DFT results

r2SCAN meta-GGA predicts that monoclinic Ba2LaIrO6 [C2/m] has a spin-wave exchange stiffness D of 441 meV Å² and an exchange constant A of 2.2 pJ/m.